formula, theory, remark, result
Fm-3m SrO(100) on P42/mnm SnO2(100), r2SCAN+rVV10, -, ideal work of separation (W_sep) 0.560 J m⁻²; shortest interatomic distance across the interface 2.61 angstrom; interface dipole -1.91 eV
titanium nickel tin (110) with a copper gallium sulfide (110) overlayer, r2SCAN+rVV10, -, ideal work of separation (W_sep) 1.80 J m⁻²; shortest interatomic distance across the interface 2.23 angstrom; interface dipole 0.547 eV
aluminum nitride (11-20) with a copper(110) overlayer, r2SCAN+rVV10, this method failed a lab check: work of separation, ideal work of separation (W_sep) 1.81 J m⁻²
P63/mmc La(0001) on P6/mmm YCu5(0001), r2SCAN+rVV10, -, ideal work of separation (W_sep) 2.69 J m⁻²; shortest interatomic distance across the interface 2.75 angstrom; Φ(film) − Φ(substrate) -1.22 eV
LiGa(111) with a cadmium(0001) overlayer, r2SCAN+rVV10, -, ideal work of separation (W_sep) 1.02 J m⁻²; shortest interatomic distance across the interface 2.68 angstrom; Φ(film) − Φ(substrate) 0.854 eV
Cmc21 Y3GaO6(110) on Pnma YAlO3(001), r2SCAN+rVV10, -, ideal work of separation (W_sep) 2.49 J m⁻²; shortest interatomic distance across the interface 1.95 angstrom; interface dipole -1.39 eV
titanium monoxide (20-1) with a V2B3(010) overlayer, r2SCAN+rVV10, -, ideal work of separation (W_sep) 5.78 J m⁻²; shortest interatomic distance across the interface 2.01 angstrom; Φ(film) − Φ(substrate) 1.46 eV
silver aluminum sulfide (110) with a BaMg2As2(0001) overlayer, r2SCAN+rVV10, -, ideal work of separation (W_sep) 0.950 J m⁻²; shortest interatomic distance across the interface 2.36 angstrom; interface dipole -1.64 eV
P63/m AcBr3(10-10) on R-3c Al2O3(0001), r2SCAN+rVV10, -, ideal work of separation (W_sep) 0.394 J m⁻²; shortest interatomic distance across the interface 2.49 angstrom; interface dipole -0.774 eV
potassium azide (101) with a gadolinium tantalate (010) overlayer, r2SCAN+rVV10, -, ideal work of separation (W_sep) 0.641 J m⁻²; shortest interatomic distance across the interface 2.48 angstrom; interface dipole 1.01 eV
zinc tin antimonide (100) with an aluminum(100) overlayer, r2SCAN+rVV10, this method failed a lab check: work of separation, ideal work of separation (W_sep) 0.924 J m⁻²
copper gallium sulfide (101) with a Cs2HgO2(110) overlayer, r2SCAN+rVV10, -, ideal work of separation (W_sep) 0.557 J m⁻²; shortest interatomic distance across the interface 1.91 angstrom; interface dipole -2.37 eV
dysprosium oxide (110) with a Cu3VS4(110) overlayer, r2SCAN+rVV10, -, ideal work of separation (W_sep) 1.14 J m⁻²; shortest interatomic distance across the interface 1.84 angstrom; interface dipole 1.36 eV
"CaMg2Bi2(01-11) with a barium metasilicate (001) overlayer, fit 3", r2SCAN+rVV10, -, ideal work of separation (W_sep) 0.355 J m⁻²; shortest interatomic distance across the interface 2.13 angstrom; interface dipole -1.60 eV
"SrGd2O4(100) with a tantalum(110) overlayer, fit 2", r2SCAN+rVV10, this method failed a lab check: work of separation, ideal work of separation (W_sep) 1.19 J m⁻²
Pm-3m LaAlO3(110) on F-43m ZrCoBi(110), r2SCAN+rVV10, -, ideal work of separation (W_sep) 1.67 J m⁻²; shortest interatomic distance across the interface 1.91 angstrom; interface dipole -0.336 eV
gold(111) on scheelite-structured calcium tungstate (112), r2SCAN+rVV10, this method failed a lab check: a work of adhesion's change between two substrates, separation work 0.490 J m⁻²; work of adhesion (capped at twice the metal surface energy) 0.488 J m⁻²; wetting angle 127 degrees
C2/c Ta2O5(111) on C2/c SrGeO3(10-1), r2SCAN+rVV10, -, ideal work of separation (W_sep) 1.05 J m⁻²; shortest interatomic distance across the interface 1.93 angstrom; interface dipole 0.919 eV
BaNbO3(100) with a Cu3Au(100) overlayer, r2SCAN+rVV10, -, ideal work of separation (W_sep) 1.66 J m⁻²; shortest interatomic distance across the interface 2.17 angstrom; Φ(film) − Φ(substrate) 2.06 eV
orthorhombic perovskite barium titanate (100) with a SrN2O6(100) overlayer, r2SCAN+rVV10, -, ideal work of separation (W_sep) 0.655 J m⁻²; shortest interatomic distance across the interface 2.09 angstrom; interface dipole 0.776 eV
MgAl2Se4(0001) with a BaAu2O4(101) overlayer, r2SCAN+rVV10, -, ideal work of separation (W_sep) 0.607 J m⁻²; shortest interatomic distance across the interface 1.78 angstrom; interface dipole -0.321 eV
"Ga2AsP(100) [zincblende (110)] with an YMg(100) overlayer, fit 3", r2SCAN+rVV10, this method failed a lab check: work of separation, ideal work of separation (W_sep) 2.57 J m⁻²
rhodium(001) on Hf-terminated orthorhombic perovskite-structured strontium hafnate (101), r2SCAN+rVV10, this method failed a lab check: a work of adhesion's change between two substrates, separation work 1.86 J m⁻²; work of adhesion (capped at twice the metal surface energy) 1.86 J m⁻²; wetting angle 113 degrees
I41/a SrAu2O4(110) on P6322 BaAl2O4(10-10), r2SCAN+rVV10, -, ideal work of separation (W_sep) 2.36 J m⁻²; shortest interatomic distance across the interface 1.82 angstrom; interface dipole -0.0708 eV
Sr2Nb5O9(001) with a Ru2Si(001) overlayer, r2SCAN+rVV10, -, ideal work of separation (W_sep) 1.95 J m⁻²; shortest interatomic distance across the interface 2.19 angstrom; Φ(film) − Φ(substrate) 1.72 eV
"I-42d CuInS2(110) on Fd-3m Si(100), fit 2", r2SCAN+rVV10, -, ideal work of separation (W_sep) 1.43 J m⁻²; shortest interatomic distance across the interface 2.17 angstrom; interface dipole 0.113 eV
zinc gallate (110) with a niobium(110) overlayer, r2SCAN+rVV10, this method failed a lab check: work of separation, ideal work of separation (W_sep) 2.91 J m⁻²
4H silicon carbide (11-20) with an indium bismuthide (102) overlayer, r2SCAN+rVV10, this method failed a lab check: work of separation, ideal work of separation (W_sep) 1.39 J m⁻²
lead bromide (001) with an indium phosphide (111)B overlayer, r2SCAN+rVV10, -, ideal work of separation (W_sep) 0.461 J m⁻²; shortest interatomic distance across the interface 2.68 angstrom; interface dipole 0.347 eV
P63/mmc Mg(10-10) on Pnma ZrPtGe(101), r2SCAN+rVV10, -, ideal work of separation (W_sep) 2.55 J m⁻²; shortest interatomic distance across the interface 2.59 angstrom; Φ(film) − Φ(substrate) -0.973 eV
2L-CoTe2, r2SCAN+rVV10, this method failed a lab check: work of separation, work of adhesion (Wad) 0.773 J m⁻²
"dimolybdenum boride (101) with a copper(111) overlayer, fit 2", r2SCAN+rVV10, -, ideal work of separation (W_sep) 3.84 J m⁻²; shortest interatomic distance across the interface 2.11 angstrom; Φ(film) − Φ(substrate) 0.738 eV